DFT results

compound; system; theory; remark; barrier for the same area of wall without the defect [eV]
La in place of Hf at the 180° domain wall on (010) in polar orthorhombic (Pca21) HfO2; with the tetragonal pattern kept and the polar layers in register, at -1% biaxial strain across the polar axis, charge -1, defect at (0, 0, 0) of the non-polar parent's cell, one defect per 53 Å² of wall, wall moving with oxygen staying in its cation tetrahedron; r²SCAN on r²SCAN+rVV10 geometries; not checked against measurements; 0.235
an interstitial O at the 180° domain wall on (010) in polar orthorhombic (Pca21) Hf0.5Zr0.5O2; with the tetragonal pattern reversed and the polar layers in register, which is locally Pbca, cations ordered in planes that alternate along c, charge -2, defect at (0, 0, 0.5) of the non-polar parent's cell, one defect per 53 Å² of wall, wall moving with oxygen crossing the cation plane; LDA on r²SCAN+rVV10 geometries; not checked against measurements; 0.766
Y dopant on the Hf site at the 180° (110) domain wall in orthorhombic Pca2_1 HfO2; with the tetragonal pattern reversed and the polar layers in register, charge -1, defect at (0, 0, 0) of the non-polar parent's cell, one defect per 73 Å² of wall, wall moving with oxygen crossing the cation plane; r²SCAN+rVV10; "not checked against measurements; depends on the cell's width"; 0.264
N dopant on the O site at the 180° (010) domain wall in orthorhombic Pca2_1 HfO2; with the tetragonal pattern reversed and the polar layers in register, which is locally Pbca, charge -1, defect at (0.25, 0.25, 0.25) of the non-polar parent's cell, 4-fold O site, one defect per 53 Å² of wall, wall moving with oxygen staying in its cation tetrahedron; HSE06 on r²SCAN+rVV10 geometries; not checked against measurements; 1.934
C in place of O at the 180° domain wall on (010) in polar orthorhombic (Pca21) Hf0.5Zr0.5O2; with the tetragonal pattern reversed and the polar layers in register, which is locally Pbca, cations ordered in planes that alternate along c, charge -2, defect at (0.25, 0.75, 0.25) of the non-polar parent's cell, 3-fold O site, one defect per 53 Å² of wall, wall moving with oxygen crossing the cation plane; r²SCAN+rVV10; not checked against measurements; 0.743
H dopant on the O site at the 180° (010) domain wall in orthorhombic Pca2_1 Hf0.5Zr0.5O2; DW with no tetragonal-mode reversal or polar-layer shift, alternating (001) cation planes, charge state +1, 3-coordinate O site at (0.25, 0.75, 0.25) of the nonpolar parent, 53 Å² of DW per defect, DW migration with O kept inside its cation tetrahedron; HSE06 on r²SCAN+rVV10 geometries; not checked against measurements; 0.145